[DFT-PBEsol] ThCoSn (space group P-62m): logarithmic average phonon frequency ω_log = 11.0 meV, λ⟨ω²⟩ = 27 meV²
[DFT-PBEsol] chromium aluminum carbide MAX phase (space group P63/mmc, #194): logarithmic average phonon frequency ω_log = 35.8 meV, λ⟨ω²⟩ = 416 meV²
[DFT-PBEsol] CuBi intermetallic (space group Pmma, #51): logarithmic average phonon frequency ω_log = 6.4 meV, λL (clean limit) = 50 nm, intrinsic coherence length ξ0 = 766 nm, spread of SC gap Δ(k) over the FS = 64 %, λ⟨ω²⟩ = 40 meV²
[DFT-PBEsol] Ti2Mn3Al intermetallic (space group P63/mmc, #194): logarithmic average phonon frequency ω_log = 23.6 meV, λL (clean limit) = 79 nm, intrinsic coherence length ξ0 = 729 nm, λ⟨ω²⟩ = 263 meV²
[DFT-PBEsol] L12 Ni3Ge: logarithmic average phonon frequency ω_log = 16.2 meV, λ⟨ω²⟩ = 43 meV²
[DFT-PBEsol] CaNiN (space group P42/mmc): logarithmic average phonon frequency ω_log = 31.4 meV, λ⟨ω²⟩ = 151 meV²
[DFT-PBEsol] TiMn2 Laves phase: logarithmic average phonon frequency ω_log = 22.3 meV, λL (clean limit) = 81 nm, intrinsic coherence length ξ0 = 11 nm, spread of SC gap Δ(k) over the FS = 28 %, λ⟨ω²⟩ = 538 meV²
[DFT-PBEsol] iron ruthenium silicide (FeRuSi) (space group Pnma, #62): logarithmic average phonon frequency ω_log = 23.2 meV, λ⟨ω²⟩ = 207 meV²